At the HSE level, C on O's site next to Fe on Ga's site in beta-Ga2O3 (C2/m) (charge +1, spin 2, on the Ga site with 6 O at a mean 2.00 Å and the O site with 3 Ga at a mean 1.87 Å, about Cs symmetry, nucleus: Ga with 3 O at 1.83 to 1.90 Å and 1 C at 1.99 Å, 3.32 Å from the atom with the most spin, mean of 2 alike) (remark: may be spin-contaminated; the isotropic part lacks core polarization) shows a gallium-69 hyperfine parameter along the principal axis of weakest coupling of 7.99 MHz, an intermediate-magnitude principal value of the ⁶⁹Ga hyperfine tensor of 12.0 MHz and a ⁶⁹Ga principal hyperfine coupling constant (largest in magnitude) of 14.9 MHz.